Relaxed structures from a DFT study of P substituting for Al at the coincidence interface of Al-terminated θ-CuAl2(001) with Ti(0001)

They can include metastable forms and reference structures, such as a clean host or a free molecule. Learned potentials proposed many of the starting structures, and made any amorphous part.

A slab (Al59Cu30PTi60, net moment 6.5 μB), relaxed in r2SCAN with the first 33 atoms held:
150
Lattice="6.0007 6.0007 0 -12.0015 6.0007 0 0 0 32.61" pbc="T T F"
Ti -7.492 8.605 13.248
Ti 0.922 6.165 13.272
Ti -0.301 1.353 13.446
Ti -3.84 4.972 13.382
Ti 3.599 5.186 13.503
Ti -0.138 8.637 13.491
Ti -2.746 9.723 13.536
Ti -0.957 4.064 13.693
Ti -9.323 6.45 13.74
Ti -4.796 7.582 13.754
Ti 1.766 3.114 14.02
Ti -6.548 5.341 14.112
Ti -2.065 6.854 14.126
Ti -3.009 1.9 14.181
Ti -5.499 10.45 14.173
Cu -2.578 4.207 15.581
Cu 0.561 7.338 15.555
Cu -8.02 9.751 15.587
Al -4.906 3.702 15.719
Cu -11.01 6.674 15.705
Al -6.831 7.6 15.739
Al 1.985 5.353 15.826
Al -0.518 2.738 15.978
Al -9.131 5.097 15.972
Al 4.624 6.164 15.962
Al -4.099 6.186 16.127
Cu -3.94 8.69 16.074
Al -1.425 8.85 16.081
Al -0.828 5.589 16.41
Cu -6.556 5.29 16.787
Al -9.556 8.259 16.788
Al -5.887 10.033 16.922
Al -3.26 1.994 16.977
Ti -2.137 5.59 6.492
Ti -7.026 4.2 6.624
Ti 2.485 6.788 6.648
Ti 1.306 1.807 6.7
Ti 0.716 4.716 6.695
Ti 5.419 5.881 6.685
Ti -7.875 7.084 6.691
Ti -3.02 8.304 6.703
Ti -5.906 8.98 6.739
Ti -3.975 3.606 6.793
Ti -1.333 2.511 7.039
Ti -9.723 4.932 7.02
Ti 3.456 3.726 7.11
Ti -0.154 7.321 7.094
Ti -4.879 6.18 7.162
Ti -5.755 3.301 8.896
Ti -1.03 4.476 8.862
Ti 3.787 5.671 8.859
Ti -6.849 5.795 8.934
Ti -9.427 6.83 8.949
Ti -3.247 2.199 9.023
Ti 1.507 3.345 8.954
Ti -2.103 6.997 8.961
Ti -4.582 8.098 9.001
Ti -5.664 10.608 8.951
Ti 1.146 6.023 9.184
Ti -2.449 9.681 9.188
Ti -0.109 1.262 9.264
Ti -7.251 8.432 9.251
Ti -3.65 4.858 9.353
Ti 3.297 3.901 11.037
Ti -0.279 7.5 10.976
Ti -1.497 2.718 11.233
Ti -9.884 5.051 11.23
Ti -5.093 6.326 11.203
Ti -6.712 4.168 11.437
Ti 2.925 6.588 11.382
Ti 0.685 4.222 11.471
Ti -1.813 5.384 11.463
Ti -7.737 6.629 11.468
Ti -10.265 7.715 11.486
Ti -5.461 8.988 11.489
Ti -6.546 11.446 11.509
Ti -4.18 3.032 11.553
Ti -2.932 7.881 11.586
Cu 3.4 4.49 17.823
Cu -5.539 7.419 17.82
Cu 0.265 1.409 17.893
Cu -2.701 4.448 17.912
Cu 0.331 7.385 17.905
Cu -2.44 10.138 17.976
Al -9.6 6.31 18.856
Al -7.692 8.315 18.954
Al -1.668 2.404 19.146
Al -4.691 3.419 19.119
Al 1.292 3.48 19.067
Al -3.658 6.408 19.105
Al 2.385 6.408 19.149
Al -4.543 9.356 19.093
Al -6.582 5.377 19.225
Al -0.649 5.384 19.166
Al -1.682 8.232 19.225
Al -6.534 11.326 19.174
Cu 3.379 4.382 20.235
Cu 0.378 1.395 20.259
Cu -8.642 4.406 20.313
Cu -2.668 4.398 20.309
Cu -5.66 7.44 20.266
Cu 0.379 7.398 20.318
Al -9.606 8.369 21.434
Al -6.605 9.451 21.446
Al -3.6 2.363 21.522
Al -6.6 3.448 21.503
Al -0.596 3.475 21.46
Al 1.292 5.341 21.463
Al -10.675 5.372 21.45
Al -4.71 5.38 21.474
Al -1.687 6.448 21.523
Al 4.31 6.449 21.455
Al -7.715 6.477 21.473
Al -3.597 8.343 21.51
Cu 0.36 1.404 22.66
Cu -8.657 4.406 22.691
Cu -2.665 4.418 22.706
Cu 3.355 4.403 22.657
Cu -5.653 7.424 22.676
Cu 0.355 7.414 22.725
Al -1.667 2.389 23.801
Al 1.32 3.445 23.832
Al -6.623 5.394 23.832
Al 2.372 6.416 23.813
Al -7.704 8.368 23.846
Al -6.592 11.347 23.811
Al -4.738 3.501 23.874
Al -0.589 5.354 23.86
Al -9.599 6.464 23.853
Al -3.589 6.458 23.871
Al -1.677 8.353 23.897
Al -4.706 9.467 23.855
Cu 0.336 1.41 25.132
Cu -8.678 4.409 25.141
Cu 3.348 4.423 25.141
Cu -5.653 7.444 25.128
Cu -2.678 4.358 25.202
Cu 0.413 7.443 25.228
P -3.397 2.165 25.736
Al 4.303 6.455 26.037
Al -0.525 3.499 26.065
Al -6.607 3.571 26.109
Al 1.269 5.282 26.081
Al -4.766 5.408 26.112
Al -1.692 6.447 26.145
Al -7.694 6.46 26.117
Al -9.538 8.296 26.076
Al -3.547 8.297 26.09
Al -6.581 9.504 26.09
Al -4.748 11.331 26.085

A slab (Al59Cu30PTi60, net moment 6.5 μB), relaxed in r2SCAN with the first 33 atoms held:
150
Lattice="6.0007 6.0007 0 -12.0015 6.0007 0 0 0 32.61" pbc="T T F"
Ti -7.492 8.605 13.248
Ti 0.922 6.165 13.272
Ti -0.301 1.353 13.446
Ti -3.84 4.972 13.382
Ti 3.599 5.186 13.503
Ti -0.138 8.637 13.491
Ti -2.746 9.723 13.536
Ti -0.957 4.064 13.693
Ti -9.323 6.45 13.74
Ti -4.796 7.582 13.754
Ti 1.766 3.114 14.02
Ti -6.548 5.341 14.112
Ti -2.065 6.854 14.126
Ti -3.009 1.9 14.181
Ti -5.499 10.45 14.173
Cu -2.578 4.207 15.581
Cu 0.561 7.338 15.555
Cu -8.02 9.751 15.587
Al -4.906 3.702 15.719
Cu -11.01 6.674 15.705
Al -6.831 7.6 15.739
Al 1.985 5.353 15.826
Al -0.518 2.738 15.978
Al -9.131 5.097 15.972
Al 4.624 6.164 15.962
Al -4.099 6.186 16.127
Cu -3.94 8.69 16.074
Al -1.425 8.85 16.081
Al -0.828 5.589 16.41
Cu -6.556 5.29 16.787
Al -9.556 8.259 16.788
Al -5.887 10.033 16.922
Al -3.26 1.994 16.977
Ti -2.146 5.583 6.496
Ti -7.033 4.196 6.624
Ti 2.478 6.781 6.649
Ti 1.299 1.801 6.703
Ti 0.709 4.71 6.695
Ti 5.412 5.876 6.684
Ti -7.883 7.081 6.691
Ti -3.023 8.3 6.704
Ti -5.911 8.975 6.739
Ti -3.984 3.598 6.791
Ti -1.34 2.505 7.04
Ti -9.728 4.928 7.022
Ti 3.451 3.722 7.11
Ti -0.161 7.314 7.093
Ti -4.887 6.175 7.16
Ti -5.761 3.296 8.895
Ti -1.035 4.471 8.863
Ti 3.783 5.667 8.859
Ti -6.855 5.791 8.934
Ti -3.252 2.195 9.023
Ti 1.503 3.341 8.955
Ti -9.431 6.827 8.951
Ti -2.107 6.993 8.964
Ti -4.587 8.093 8.999
Ti -5.669 10.604 8.951
Ti 1.141 6.019 9.185
Ti -2.454 9.676 9.19
Ti -0.114 1.257 9.265
Ti -3.656 4.854 9.35
Ti -7.255 8.428 9.251
Ti 3.294 3.899 11.037
Ti -0.282 7.497 10.978
Ti -1.5 2.716 11.233
Ti -9.887 5.05 11.23
Ti -5.096 6.324 11.203
Ti -6.715 4.166 11.437
Ti 2.922 6.586 11.381
Ti 0.682 4.22 11.471
Ti -1.817 5.381 11.461
Ti -7.74 6.628 11.468
Ti -10.268 7.713 11.487
Ti -5.463 8.985 11.487
Ti -6.548 11.444 11.509
Ti -4.183 3.031 11.553
Ti -2.934 7.879 11.587
Cu 3.401 4.482 17.826
Cu -5.542 7.426 17.826
Cu 0.271 1.408 17.894
Cu -2.704 4.457 17.902
Cu 0.338 7.364 17.899
Cu -2.454 10.141 17.986
Al -9.601 6.317 18.878
Al -7.692 8.315 18.967
Al -1.651 2.41 19.132
Al -4.698 3.419 19.094
Al 1.3 3.464 19.077
Al -3.656 6.416 19.103
Al 2.398 6.401 19.149
Al -4.561 9.364 19.117
Al -6.591 5.38 19.231
Al -0.631 5.362 19.161
Al -1.682 8.229 19.215
Al -6.557 11.344 19.162
Cu 3.378 4.369 20.244
Cu 0.385 1.389 20.265
Cu -8.645 4.408 20.328
Cu -2.667 4.394 20.288
Cu -5.667 7.435 20.281
Cu 0.383 7.389 20.299
Al -10.686 5.362 21.44
Al -6.601 9.457 21.436
Al -3.59 2.346 21.479
Al -6.593 3.441 21.5
Al -0.605 3.453 21.474
Al 1.305 5.341 21.474
Al -4.713 5.366 21.471
Al -1.688 6.44 21.482
Al 4.313 6.439 21.478
Al -7.715 6.469 21.491
Al -3.588 8.33 21.513
Al -9.615 8.37 21.474
Cu 0.351 1.402 22.674
Cu -8.647 4.385 22.709
Cu -2.665 4.402 22.674
Cu 3.348 4.404 22.675
Cu -5.644 7.405 22.695
Cu 0.364 7.4 22.694
Al 1.272 3.479 23.845
Al -6.591 5.349 23.845
Al -0.616 5.366 23.828
Al -9.633 6.411 23.812
Al -7.666 8.393 23.805
Al -6.593 11.341 23.828
Al -1.687 2.337 23.851
Al -4.708 3.454 23.856
Al 2.415 6.423 23.867
Al -3.591 6.457 23.859
Al -1.685 8.346 23.882
Al -4.692 9.443 23.871
Cu -2.677 4.392 25.115
Cu 0.363 7.423 25.142
Cu 0.405 1.427 25.181
Cu 3.311 4.342 25.194
Cu -8.657 4.412 25.18
Cu -5.667 7.418 25.17
P -9.413 8.15 25.719
Al -3.52 2.276 26.07
Al -6.551 3.502 26.098
Al -0.63 3.521 26.095
Al -4.73 5.337 26.096
Al 1.211 5.359 26.098
Al -1.666 6.41 26.13
Al 4.323 6.423 26.121
Al -7.7 6.455 26.071
Al -3.503 8.248 26.078
Al -6.552 9.506 26.087
Al -4.751 11.286 26.082

A slab (Al59Cu30PTi60, net moment 6.5 μB), relaxed in r2SCAN with the first 33 atoms held:
150
Lattice="6.0007 6.0007 0 -12.0015 6.0007 0 0 0 32.61" pbc="T T F"
Ti -7.492 8.605 13.248
Ti 0.922 6.165 13.272
Ti -0.301 1.353 13.446
Ti -3.84 4.972 13.382
Ti 3.599 5.186 13.503
Ti -0.138 8.637 13.491
Ti -2.746 9.723 13.536
Ti -0.957 4.064 13.693
Ti -9.323 6.45 13.74
Ti -4.796 7.582 13.754
Ti 1.766 3.114 14.02
Ti -6.548 5.341 14.112
Ti -2.065 6.854 14.126
Ti -3.009 1.9 14.181
Ti -5.499 10.45 14.173
Cu -2.578 4.207 15.581
Cu 0.561 7.338 15.555
Cu -8.02 9.751 15.587
Al -4.906 3.702 15.719
Cu -11.01 6.674 15.705
Al -6.831 7.6 15.739
Al 1.985 5.353 15.826
Al -0.518 2.738 15.978
Al -9.131 5.097 15.972
Al 4.624 6.164 15.962
Al -4.099 6.186 16.127
Cu -3.94 8.69 16.074
Al -1.425 8.85 16.081
Al -0.828 5.589 16.41
Cu -6.556 5.29 16.787
Al -9.556 8.259 16.788
Al -5.887 10.033 16.922
Al -3.26 1.994 16.977
Ti -2.151 5.581 6.498
Ti -7.036 4.196 6.624
Ti 2.476 6.781 6.65
Ti 1.298 1.801 6.703
Ti 0.707 4.71 6.694
Ti 5.409 5.876 6.684
Ti -7.882 7.081 6.693
Ti -3.025 8.3 6.705
Ti -5.913 8.978 6.737
Ti -3.988 3.598 6.791
Ti -1.342 2.506 7.037
Ti -9.73 4.929 7.022
Ti 3.448 3.721 7.109
Ti -0.165 7.313 7.093
Ti -4.892 6.174 7.161
Ti -5.764 3.295 8.895
Ti -1.037 4.471 8.863
Ti 3.781 5.667 8.859
Ti -6.857 5.79 8.936
Ti -3.253 2.195 9.022
Ti 1.502 3.342 8.955
Ti -9.432 6.828 8.951
Ti -2.109 6.992 8.965
Ti -4.59 8.092 8.999
Ti -5.67 10.605 8.951
Ti 1.139 6.02 9.184
Ti -2.457 9.676 9.191
Ti -0.116 1.258 9.264
Ti -7.257 8.429 9.251
Ti -3.658 4.854 9.35
Ti 3.292 3.898 11.038
Ti -0.284 7.497 10.979
Ti -1.502 2.715 11.234
Ti -9.888 5.05 11.232
Ti -5.097 6.323 11.204
Ti -6.717 4.165 11.437
Ti 2.92 6.586 11.381
Ti 0.68 4.221 11.47
Ti -1.818 5.38 11.461
Ti -7.74 6.628 11.468
Ti -10.269 7.713 11.487
Ti -5.463 8.985 11.487
Ti -6.55 11.444 11.508
Ti -4.185 3.031 11.552
Ti -2.936 7.878 11.587
Cu 3.401 4.487 17.818
Cu -5.544 7.426 17.827
Cu 0.263 1.4 17.887
Cu -2.713 4.453 17.907
Cu 0.329 7.382 17.902
Cu -2.451 10.142 17.987
Al -9.601 6.312 18.878
Al -7.685 8.321 18.954
Al -1.663 2.403 19.139
Al -4.708 3.429 19.109
Al 1.296 3.472 19.057
Al -3.657 6.419 19.105
Al 2.388 6.401 19.141
Al -4.55 9.355 19.115
Al -6.607 5.4 19.228
Al -0.635 5.364 19.165
Al -1.693 8.227 19.224
Al -6.544 11.328 19.164
Cu 0.389 1.383 20.248
Cu 3.381 4.368 20.228
Cu -8.644 4.4 20.333
Cu -2.67 4.4 20.298
Cu -5.661 7.439 20.286
Cu 0.373 7.392 20.311
Al 4.316 6.438 21.448
Al -9.606 8.361 21.433
Al -3.586 2.342 21.479
Al -6.589 3.453 21.486
Al -0.597 3.453 21.473
Al 1.304 5.337 21.477
Al -10.67 5.365 21.459
Al -4.72 5.366 21.456
Al -1.692 6.442 21.497
Al -7.708 6.462 21.52
Al -3.599 8.342 21.546
Al -6.608 9.441 21.457
Cu 0.361 1.397 22.645
Cu 3.354 4.397 22.649
Cu -8.652 4.393 22.721
Cu -2.655 4.392 22.689
Cu -5.651 7.41 22.707
Cu 0.372 7.39 22.712
Al -1.692 2.335 23.835
Al 1.319 3.433 23.83
Al -0.579 5.324 23.846
Al -3.624 6.422 23.82
Al -1.652 8.377 23.843
Al -6.608 11.359 23.803
Al -4.69 3.437 23.864
Al -6.59 5.35 23.86
Al -9.586 6.433 23.863
Al 2.417 6.431 23.858
Al -7.683 8.347 23.867
Al -4.725 9.479 23.881
Cu 0.366 1.41 25.095
Cu -2.646 4.407 25.149
Cu 3.337 4.385 25.117
Cu -5.594 7.429 25.215
Cu 0.355 7.392 25.181
Cu -2.674 10.335 25.223
P -3.398 8.131 25.754
Al -3.485 2.251 26.062
Al -6.519 3.491 26.099
Al -0.571 3.455 26.081
Al -4.733 5.283 26.084
Al 1.261 5.277 26.082
Al -7.698 6.441 26.139
Al -1.685 6.433 26.079
Al 4.352 6.411 26.109
Al -9.554 8.294 26.091
Al -6.609 9.545 26.101
Al -4.764 11.381 26.107

A slab (Al59Cu30PTi60, net moment 6.5 μB), relaxed in r2SCAN with the first 33 atoms held:
150
Lattice="6.0007 6.0007 0 -12.0015 6.0007 0 0 0 32.61" pbc="T T F"
Ti -7.492 8.605 13.248
Ti 0.922 6.165 13.272
Ti -0.301 1.353 13.446
Ti -3.84 4.972 13.382
Ti 3.599 5.186 13.503
Ti -0.138 8.637 13.491
Ti -2.746 9.723 13.536
Ti -0.957 4.064 13.693
Ti -9.323 6.45 13.74
Ti -4.796 7.582 13.754
Ti 1.766 3.114 14.02
Ti -6.548 5.341 14.112
Ti -2.065 6.854 14.126
Ti -3.009 1.9 14.181
Ti -5.499 10.45 14.173
Cu -2.578 4.207 15.581
Cu 0.561 7.338 15.555
Cu -8.02 9.751 15.587
Al -4.906 3.702 15.719
Cu -11.01 6.674 15.705
Al -6.831 7.6 15.739
Al 1.985 5.353 15.826
Al -0.518 2.738 15.978
Al -9.131 5.097 15.972
Al 4.624 6.164 15.962
Al -4.099 6.186 16.127
Cu -3.94 8.69 16.074
Al -1.425 8.85 16.081
Al -0.828 5.589 16.41
Cu -6.556 5.29 16.787
Al -9.556 8.259 16.788
Al -5.887 10.033 16.922
Al -3.26 1.994 16.977
Ti -2.15 5.582 6.5
Ti -7.035 4.196 6.625
Ti 2.476 6.78 6.649
Ti 1.298 1.801 6.702
Ti 0.707 4.709 6.695
Ti 5.411 5.877 6.683
Ti -7.883 7.081 6.692
Ti -3.024 8.299 6.705
Ti -5.913 8.977 6.738
Ti -3.989 3.596 6.79
Ti -1.342 2.507 7.04
Ti -9.729 4.928 7.022
Ti 3.45 3.722 7.109
Ti -0.163 7.314 7.095
Ti -4.892 6.174 7.161
Ti -5.763 3.296 8.896
Ti -1.035 4.471 8.865
Ti 3.782 5.667 8.859
Ti -6.857 5.791 8.935
Ti -3.254 2.195 9.022
Ti 1.503 3.341 8.954
Ti -9.432 6.827 8.951
Ti -2.108 6.993 8.965
Ti -4.589 8.092 8.998
Ti -5.67 10.605 8.951
Ti 1.14 6.019 9.185
Ti -2.457 9.676 9.192
Ti -0.115 1.258 9.265
Ti -3.656 4.854 9.348
Ti -7.257 8.428 9.251
Ti 3.293 3.899 11.038
Ti -0.283 7.498 10.978
Ti -1.501 2.716 11.232
Ti -9.888 5.05 11.232
Ti -5.096 6.322 11.203
Ti -6.717 4.166 11.438
Ti 2.922 6.587 11.381
Ti 0.681 4.221 11.47
Ti -1.818 5.381 11.462
Ti -7.74 6.628 11.469
Ti -10.269 7.714 11.487
Ti -5.463 8.984 11.487
Ti -6.549 11.444 11.509
Ti -4.184 3.031 11.553
Ti -2.936 7.879 11.587
Cu 3.398 4.491 17.816
Cu -5.541 7.423 17.828
Cu 0.269 1.412 17.886
Cu -2.713 4.455 17.908
Cu 0.33 7.378 17.905
Cu -2.454 10.141 17.988
Al -9.593 6.318 18.868
Al -7.688 8.317 18.952
Al -1.662 2.406 19.133
Al -4.705 3.423 19.111
Al 1.289 3.485 19.056
Al -3.657 6.421 19.112
Al 2.391 6.415 19.145
Al -4.555 9.358 19.118
Al -6.587 5.375 19.232
Al -0.649 5.384 19.171
Al -1.679 8.242 19.236
Al -6.544 11.341 19.153
Cu 0.393 1.39 20.242
Cu 3.383 4.383 20.221
Cu -8.637 4.398 20.336
Cu -2.674 4.402 20.304
Cu -5.662 7.431 20.286
Cu 0.375 7.401 20.317
Al 4.327 6.447 21.438
Al -9.612 8.386 21.416
Al -6.6 9.455 21.441
Al -3.586 2.344 21.465
Al -6.596 3.441 21.546
Al -0.589 3.465 21.46
Al -10.66 5.367 21.458
Al -4.721 5.36 21.483
Al 1.302 5.356 21.474
Al -1.687 6.447 21.513
Al -7.728 6.479 21.471
Al -3.601 8.342 21.534
Cu 0.365 1.411 22.632
Cu 3.365 4.423 22.631
Cu -8.645 4.405 22.732
Cu -2.642 4.401 22.691
Cu -5.665 7.428 22.701
Cu 0.36 7.404 22.733
Al -1.669 2.337 23.815
Al -4.64 3.418 23.85
Al 1.312 3.485 23.796
Al -9.582 6.479 23.822
Al -3.596 6.465 23.819
Al 2.428 6.469 23.82
Al -7.723 8.398 23.83
Al -6.555 11.348 23.79
Al -6.648 5.436 23.863
Al -0.601 5.379 23.879
Al -1.709 8.336 23.906
Al -4.669 9.45 23.896
Cu 0.392 1.407 25.075
Cu 3.353 4.446 25.087
Cu -2.65 4.364 25.158
Cu -5.7 7.416 25.184
Cu 0.347 7.5 25.247
Cu -8.56 4.389 25.252
P -6.338 3.716 25.741
Al -3.368 2.168 26.046
Al -0.514 3.486 26.047
Al -10.669 5.355 26.095
Al -4.635 5.427 26.093
Al 1.286 5.377 26.086
Al -1.75 6.43 26.128
Al 4.461 6.352 26.135
Al -7.896 6.684 26.06
Al -3.599 8.265 26.122
Al -6.568 9.56 26.064
Al 2.287 2.515 26.156

A slab (Al59Cu30PTi60, net moment 6.4 μB), relaxed in r2SCAN with the first 33 atoms held:
150
Lattice="6.0007 6.0007 0 -12.0015 6.0007 0 0 0 32.61" pbc="T T F"
Ti -7.492 8.605 13.248
Ti 0.922 6.165 13.272
Ti -0.301 1.353 13.446
Ti -3.84 4.972 13.382
Ti 3.599 5.186 13.503
Ti -0.138 8.637 13.491
Ti -2.746 9.723 13.536
Ti -0.957 4.064 13.693
Ti -9.323 6.45 13.74
Ti -4.796 7.582 13.754
Ti 1.766 3.114 14.02
Ti -6.548 5.341 14.112
Ti -2.065 6.854 14.126
Ti -3.009 1.9 14.181
Ti -5.499 10.45 14.173
Cu -2.578 4.207 15.581
Cu 0.561 7.338 15.555
Cu -8.02 9.751 15.587
Al -4.906 3.702 15.719
Cu -11.01 6.674 15.705
Al -6.831 7.6 15.739
Al 1.985 5.353 15.826
Al -0.518 2.738 15.978
Al -9.131 5.097 15.972
Al 4.624 6.164 15.962
Al -4.099 6.186 16.127
Cu -3.94 8.69 16.074
Al -1.425 8.85 16.081
Al -0.828 5.589 16.41
Cu -6.556 5.29 16.787
Al -9.556 8.259 16.788
Al -5.887 10.033 16.922
Al -3.26 1.994 16.977
Ti -2.152 5.582 6.501
Ti -7.037 4.197 6.624
Ti 2.475 6.78 6.647
Ti 1.297 1.8 6.703
Ti 0.706 4.707 6.694
Ti 5.409 5.877 6.68
Ti -7.886 7.082 6.693
Ti -3.023 8.298 6.705
Ti -5.913 8.974 6.736
Ti -3.99 3.598 6.788
Ti -1.343 2.508 7.04
Ti -9.729 4.928 7.022
Ti 3.45 3.723 7.108
Ti -0.163 7.314 7.096
Ti -4.893 6.176 7.16
Ti -5.763 3.297 8.896
Ti -1.035 4.471 8.866
Ti 3.781 5.668 8.858
Ti -6.857 5.791 8.934
Ti -5.672 10.605 8.948
Ti -3.255 2.196 9.021
Ti 1.504 3.341 8.954
Ti -9.433 6.825 8.952
Ti -2.108 6.994 8.966
Ti -4.589 8.094 8.998
Ti 1.14 6.019 9.184
Ti -2.457 9.677 9.192
Ti -0.115 1.258 9.265
Ti -3.657 4.854 9.347
Ti -7.257 8.428 9.251
Ti 3.293 3.899 11.039
Ti -0.283 7.498 10.978
Ti -1.502 2.716 11.233
Ti -9.889 5.051 11.23
Ti -5.097 6.323 11.202
Ti -6.717 4.166 11.438
Ti 2.921 6.587 11.381
Ti 0.681 4.22 11.47
Ti -1.818 5.381 11.462
Ti -7.741 6.628 11.468
Ti -10.268 7.713 11.487
Ti -5.464 8.985 11.487
Ti -6.549 11.444 11.509
Ti -4.185 3.032 11.552
Ti -2.936 7.879 11.588
Cu 3.405 4.483 17.833
Cu -5.54 7.424 17.821
Cu 0.271 1.405 17.903
Cu -2.707 4.453 17.904
Cu 0.33 7.381 17.898
Cu -2.443 10.141 17.979
Al -9.599 6.307 18.874
Al -7.686 8.316 18.971
Al -1.658 2.404 19.147
Al -4.681 3.407 19.126
Al 1.305 3.466 19.083
Al -3.657 6.414 19.104
Al -4.543 9.354 19.108
Al -6.581 5.372 19.226
Al -0.636 5.368 19.167
Al 2.394 6.404 19.152
Al -1.677 8.235 19.223
Al -6.541 11.332 19.181
Cu 0.389 1.38 20.282
Cu -8.633 4.399 20.321
Cu -2.659 4.402 20.3
Cu 3.39 4.378 20.261
Cu -5.658 7.43 20.269
Cu 0.379 7.384 20.31
Al -3.597 2.362 21.486
Al -6.583 3.434 21.518
Al -0.591 3.459 21.477
Al 1.31 5.336 21.485
Al -10.657 5.363 21.47
Al -4.7 5.361 21.485
Al -1.682 6.444 21.52
Al -7.708 6.469 21.496
Al 4.314 6.453 21.498
Al -3.592 8.338 21.521
Al -9.605 8.372 21.48
Al -6.596 9.435 21.463
Cu 0.36 1.383 22.694
Cu -8.642 4.405 22.7
Cu -2.651 4.414 22.705
Cu 3.384 4.41 22.693
Cu -5.651 7.407 22.678
Cu 0.361 7.4 22.727
Al -1.68 2.353 23.768
Al -6.559 5.328 23.839
Al 2.415 6.437 23.782
Al -4.719 9.473 23.842
Al -4.644 3.405 23.941
Al 1.335 3.435 23.866
Al -0.585 5.349 23.886
Al 5.377 5.387 23.932
Al -9.596 6.457 23.887
Al -3.58 6.457 23.864
Al -1.671 8.348 23.893
Al -7.693 8.369 23.87
Cu -8.626 4.394 25.137
Cu -5.63 7.384 25.114
Cu 0.354 1.376 25.19
Cu -2.635 4.336 25.193
Cu 3.396 4.43 25.199
Cu 0.435 7.401 25.227
Al -3.181 1.959 25.963
Al -6.546 3.511 26.119
Al -0.536 3.488 26.086
Al -4.709 5.341 26.11
Al 1.277 5.286 26.096
Al -7.695 6.469 26.099
Al -1.759 6.511 26.103
Al -9.545 8.331 26.141
Al -3.618 8.367 26.131
Al -6.53 9.416 26.135
Al -4.699 11.255 26.121
P 4.609 6.184 26.276

A slab (Al59Cu30PTi60, net moment 6.5 μB), relaxed in r2SCAN with the first 33 atoms held:
150
Lattice="6.0007 6.0007 0 -12.0015 6.0007 0 0 0 32.61" pbc="T T F"
Ti -7.492 8.605 13.248
Ti 0.922 6.165 13.272
Ti -0.301 1.353 13.446
Ti -3.84 4.972 13.382
Ti 3.599 5.186 13.503
Ti -0.138 8.637 13.491
Ti -2.746 9.723 13.536
Ti -0.957 4.064 13.693
Ti -9.323 6.45 13.74
Ti -4.796 7.582 13.754
Ti 1.766 3.114 14.02
Ti -6.548 5.341 14.112
Ti -2.065 6.854 14.126
Ti -3.009 1.9 14.181
Ti -5.499 10.45 14.173
Cu -2.578 4.207 15.581
Cu 0.561 7.338 15.555
Cu -8.02 9.751 15.587
Al -4.906 3.702 15.719
Cu -11.01 6.674 15.705
Al -6.831 7.6 15.739
Al 1.985 5.353 15.826
Al -0.518 2.738 15.978
Al -9.131 5.097 15.972
Al 4.624 6.164 15.962
Al -4.099 6.186 16.127
Cu -3.94 8.69 16.074
Al -1.425 8.85 16.081
Al -0.828 5.589 16.41
Cu -6.556 5.29 16.787
Al -9.556 8.259 16.788
Al -5.887 10.033 16.922
Al -3.26 1.994 16.977
Ti -2.147 5.583 6.497
Ti -7.035 4.198 6.624
Ti 2.477 6.781 6.648
Ti 1.299 1.801 6.703
Ti 0.707 4.711 6.694
Ti 5.41 5.877 6.682
Ti -7.882 7.081 6.691
Ti -3.023 8.3 6.704
Ti -5.912 8.976 6.738
Ti -3.986 3.598 6.789
Ti -1.341 2.507 7.038
Ti -9.729 4.93 7.021
Ti 3.45 3.722 7.11
Ti -0.161 7.315 7.093
Ti -4.889 6.176 7.161
Ti -5.761 3.297 8.895
Ti -1.035 4.471 8.864
Ti 3.782 5.668 8.859
Ti -6.856 5.792 8.934
Ti -5.669 10.606 8.949
Ti -3.252 2.196 9.021
Ti 1.502 3.342 8.954
Ti -9.431 6.828 8.95
Ti -2.107 6.994 8.964
Ti -4.587 8.095 8.999
Ti 1.14 6.02 9.184
Ti -2.455 9.678 9.19
Ti -0.115 1.259 9.264
Ti -3.656 4.855 9.349
Ti -7.255 8.43 9.251
Ti 3.293 3.899 11.038
Ti -0.283 7.498 10.977
Ti -1.502 2.716 11.234
Ti -9.887 5.051 11.233
Ti -5.096 6.325 11.201
Ti -6.715 4.167 11.437
Ti 2.921 6.587 11.381
Ti -4.185 3.033 11.55
Ti 0.681 4.221 11.471
Ti -1.817 5.382 11.461
Ti -7.74 6.628 11.467
Ti -10.269 7.714 11.486
Ti -5.462 8.986 11.487
Ti -6.549 11.444 11.508
Ti -2.934 7.879 11.586
Cu 3.393 4.482 17.829
Cu -5.554 7.425 17.83
Cu 0.268 1.403 17.884
Cu -2.737 4.474 17.897
Cu 0.327 7.38 17.901
Cu -2.462 10.13 17.981
Al -9.611 6.31 18.873
Al -7.698 8.313 18.98
Al -1.648 2.433 19.111
Al -4.723 3.435 19.104
Al 1.288 3.476 19.06
Al -3.678 6.426 19.115
Al -4.572 9.347 19.124
Al -6.62 5.402 19.227
Al -0.645 5.381 19.166
Al 2.399 6.42 19.157
Al -1.678 8.24 19.236
Al -6.555 11.336 19.17
Cu 0.374 1.392 20.246
Cu 3.372 4.378 20.249
Cu -8.667 4.397 20.322
Cu -2.674 4.409 20.284
Cu -5.676 7.435 20.312
Cu 0.379 7.402 20.316
Al -3.592 2.363 21.477
Al 2.381 2.381 21.452
Al -6.606 3.452 21.525
Al -0.595 3.474 21.468
Al -10.7 5.361 21.462
Al -4.717 5.384 21.487
Al 1.308 5.363 21.511
Al 4.307 6.446 21.47
Al -7.738 6.477 21.488
Al -1.689 6.472 21.523
Al -6.619 9.43 21.502
Al -3.623 8.335 21.56
Cu 0.348 1.406 22.632
Cu -8.683 4.393 22.697
Cu -2.643 4.427 22.662
Cu 3.361 4.41 22.68
Cu 0.379 7.426 22.736
Cu -5.662 7.406 22.763
Al -1.686 2.342 23.796
Al 1.328 3.442 23.848
Al -4.692 3.518 23.79
Al -6.653 5.39 23.801
Al -0.575 5.377 23.84
Al -9.595 6.461 23.819
Al -6.578 11.355 23.816
Al -3.595 6.452 23.918
Al 2.404 6.453 23.878
Al -7.696 8.353 23.928
Al -1.64 8.397 23.946
Al -4.687 9.424 23.945
Cu 0.362 1.423 25.083
Cu -2.627 4.402 25.065
Cu -8.634 4.366 25.152
Cu 3.327 4.412 25.16
Cu 0.376 7.518 25.234
Cu -5.664 7.373 25.254
Al -6.203 3.919 25.985
Al -3.451 2.319 26.052
Al -0.638 3.461 26.099
Al 1.206 5.319 26.093
Al -10.633 5.431 26.142
Al 4.347 6.449 26.104
Al -3.495 8.208 26.148
Al -9.56 8.282 26.092
Al -6.515 9.643 26.081
Al -1.645 6.394 26.16
Al -7.827 6.359 26.346
P -5.688 5.942 27.143
